Formula & Symmetry & Functional & Result \\
\hline
Hf1 Sc4 Zn5 & P4/mmm & r²SCAN & resistivity–mean free path product along the worst axis 30.5 ×10⁻¹⁶ Ω m² \\
Pd4 Sc3 Si6 Y2 & Immm & r²SCAN & resistivity–mean free path product along the worst axis 65.0 ×10⁻¹⁶ Ω m² \\
Ba7 In13 & P$\bar{3}$m1 & r²SCAN & resistivity–mean free path product along the worst axis 50.4 ×10⁻¹⁶ Ω m² \\
Pd5CuSb & P4/mmm & r²SCAN & resistivity–mean free path product along the worst axis 12.5 ×10⁻¹⁶ Ω m² \\
Ir1 Mo1 Rh4 & Cmmm & r²SCAN & resistivity–mean free path product along the worst axis 11.4 ×10⁻¹⁶ Ω m² \\
Fe1 Mg1 Y3 & C2/m & r²SCAN & resistivity–mean free path product along the worst axis 44.3 ×10⁻¹⁶ Ω m² \\
Ag1 Ga1 In1 Sn1 & Pmm2 & r²SCAN & resistivity–mean free path product along the worst axis 11.0 ×10⁻¹⁶ Ω m² \\
Sc4Mg5Ag2 & P2/m & r²SCAN & resistivity–mean free path product along the worst axis 23.2 ×10⁻¹⁶ Ω m² \\
In2 Ni1 Zr1 & Cmcm & r²SCAN & resistivity–mean free path product along the worst axis 37.8 ×10⁻¹⁶ Ω m² \\
Y8FeGa2 & C2/m & r²SCAN & resistivity–mean free path product along the worst axis 38.2 ×10⁻¹⁶ Ω m²; spin polarization of the current 6 % \\
Sr2Ir3Al9 & Cmcm & r²SCAN & resistivity–mean free path product along the worst axis 110 ×10⁻¹⁶ Ω m² \\
Ag3 In3 Sr1 & Pmmn & r²SCAN & resistivity–mean free path product along the worst axis 28.0 ×10⁻¹⁶ Ω m² \\